DFT results

tau-boride Ti₃Co₂₀B₆ / r²SCAN / formation energy from the elements: -0.3 eV atom⁻¹
spinel ZnCr₂O₄ / r2SCAN+U / formation energy from the elements: -2.3 eV atom⁻¹; vs expt.: formation enthalpy = -1548.1 kJ/mol (298 K)